RuTaO4 (Cmmm), (100) surface, slab: large by RPBE → adsorption energy of H by RPBE -0.524 eV
monoclinic Cu₈Zn₃ (113) surface (C2/m, No. 12) by r²SCAN+rVV10 → work function 4.93 eV
Ni4Ga3Si (R3), (10-11) surface by r2SCAN (remark: on the second side of (10−11), with the saddle 0.11 eV below the gas) → barrier to splitting gaseous H2 in r2SCAN 0 eV
tetragonal Ru₂Ir (I4/mmm, No. 139) by r2SCAN → magnetic moment 0.00 μB/atom
rhombohedral Pb₄P₃ (R3̄m, No. 166) by r²SCAN+rVV10 → shear modulus 27 GPa, Young's modulus 67 GPa
beta-HgS (F4̄3m, No. 216) by r²SCAN+rVV10 → density 7.54 g/cm³, energy above competing phases 42 meV/atom, cohesive energy 2.11 eV/atom [measured: density 7.712 g/cm³ (sphalerite, 298 K, X-ray density), cohesive energy 95 kcal/mol, or 2.06 eV per atom (four-coordinate structure)]
orthorhombic TiGeO₄ (Cmmm, No. 65), element: Li by HSE06 → mean binding energy of Li in the voids 1.77 eV, mean voltage on filling with Li 1.77 V, swelling on filling with Li 77.7 %, energy above rivals once filled with Li 135 meV per atom, computed band gap once filled with Li 3.31 eV
trigonal Ag₁₈NiN₆Se₅O₁₈ (101̄2) surface (P3, No. 143), spin-unpolarized by r2SCAN (remark: may be polar) → surface energy 0.58 J/m2
tetragonal CsMnAs (P4/nmm, No. 129) by r²SCAN+rVV10 → barrier to sliding 7.94 meV/Å², barrier to sliding, at the harder gap if there are two 7.94 meV/Å²
MoSi2-type Ti2Zn (I4/mmm) by r2SCAN → formation energy -0.18 eV/atom
tetragonal MgZr₂Cu (001) surface (P4mm, No. 99) by PET-MAD, on structures that it relaxed and DFT didn't (remark: on the Cu side of (001), next to Cu and Zr) → energy of H2's fragments side by side by a learned potential, which relaxed the structures -1.18 eV
Nb2AlC MAX phase (P63/mmc), (0001) surface by r2SCAN (remark: on the Nb side of (0001), with the saddle 0.59 eV below the gas) → barrier to splitting gaseous H2O in r2SCAN 0.00 eV
LiMg3Zn (Cmcm) by r2SCAN → magnetic moment 0.00 μB/atom
trigonal Rb₂PtC₂ (P3̄m1, No. 164) by r2SCAN → shear modulus 18 GPa, Young's modulus 46 GPa
cubic PuPd₇ (111) surface (Fm3̄m, No. 225) by RPBE → adsorption energy of H by RPBE -0.46 eV, adsorption energy of O by RPBE 0.20 eV, adsorption energy of H less that of O by RPBE -0.65 eV
cubic Nb₆AuSb (Pm3̄, No. 200) by r2SCAN → density 10.04 g/cm³, energy above competing phases 59 meV/atom, cohesive energy 5.73 eV/atom, states at Fermi level 1.57 per eV per atom
tetragonal Sr₃Al₂O₆ (I4/mmm, No. 139) by HSE06 → computed least direct gap 3.90 eV, density 4.85 g/cm³, energy above competing phases 56 meV/atom [measured: Sr3Al2O6 (Pa-3): band gap 6.3 eV]
tetragonal Cu₃TaS₄ (I4̄2m, No. 121) by r2SCAN → energy of the cheapest swap of two unlike atoms 3.23 eV
tetragonal HfZr₄N₄ (I4/m, No. 87) by PBEsol → density 8.48 g/cm³, energy above competing phases 14 meV/atom, states at Fermi level 0.50 per eV per atom
Ta5Ga2C3 (R-3m) by PBEsol → density 13.44 g/cm³, energy above competing phases 0 meV/atom, states at Fermi level 0.22 per eV per atom
α-PbSnF₄ (P4/nmm, No. 129) by rev-vdW-DF2 → computed least direct gap 3.47 eV [measured: PbSnF4 (fluorite, Fm-3m): band gap 3.5 eV (quenched to room temperature)]
rhombohedral Y₄Zn₃In (112̄0) surface (R3̄m, No. 166) by r2SCAN (remark: on (11−20), N next to Y, H to Y and Zn) → barrier to splitting adsorbed NH3 in r2SCAN 0.94 eV, energy of NH3's fragments side by side in r2SCAN -1.83 eV, transition-state energy for splitting NH3 in r2SCAN -0.134 eV
Zn2InGaO5 (P63/mmc) by r2SCAN → magnetic moment 0.00 μB/atom
Hf9Re4O3 (P63/mmc) by r²SCAN+rVV10 → formation energy -1.31 eV/atom
trigonal La₃WSi₆O₁₈ (P3, No. 143) by r2SCAN → shear modulus 36 GPa, Young's modulus 94 GPa
tetragonal BaGe₂P₂ (100) surface (P4₂mc, No. 105) by the study of adsorption in HSE06+D4 (starting from r²SCAN+rVV10's structures) (remark: at this coverage) → adsorption energy of H by HSE06+D4 -0.68 eV
orthorhombic Zr₆ON₂ (112) surface (Pnnm, No. 58) by r2SCAN → work function 3.37 eV
monoclinic Mg₂Sn₂As₃P (C2, No. 5), K at an interstitial site (Kᵢ) by r²SCAN+rVV10 → volume that one added K atom takes up 34.4 Å³, change of the cell's net moment with one K atom added 0.00 μB
trigonal TcFeSi (P3m1, No. 156) by r2SCAN → density 8.14 g/cm³, energy above competing phases 61 meV/atom, cohesive energy 5.49 eV/atom, states at Fermi level 0.59 per eV per atom
monoclinic CuHg₂InSe₄ (Cm, No. 8) by r²SCAN+rVV10 → magnetic moment 0.00 μB/atom
tetragonal MgCdGe₂As₄ (213) surface (I4̄, No. 82) by r²SCAN+rVV10 (remark: may be polar) → surface energy 0.86 J/m2
triclinic SrCaTbBiO₆ (P1̄, No. 2) by r²SCAN+rVV10 (remark: 4f levels left out) → computed band gap 2.68 eV